Simulation summary

According to ωB97M-V without VV10//ωB97X-D3(BJ), gaseous CoCp(C2Me2)(CO) (name: (2-butyne)(carbonyl)(cyclopentadienyl)cobalt) (remark: not checked against measurements) has a static isotropic electronic polarizability α<sub>iso</sub> of 21.1 Å³.
According to ωB97M-V without VV10//ωB97X-D3(BJ), gaseous LaCl2(NHtBu) (name: (tert-butylamido)dichlorolanthanum) (remark: not checked against measurements) has a static isotropic electronic polarizability α<sub>iso</sub> of 19.8 Å³.